Compound	Method	Result
P-3m1 PtS2(0001) on top of F-43m GaN(110)	r2SCAN+rVV10 with HSE06 band edges	valence-band edge of the film above that of the substrate 0.40 eV; conduction-band edge of the film above that of the substrate -1.41 eV
PdSi in contact with Si(110), with In segregated at the interface	r²SCAN	interfacial energy 0.93 J/m²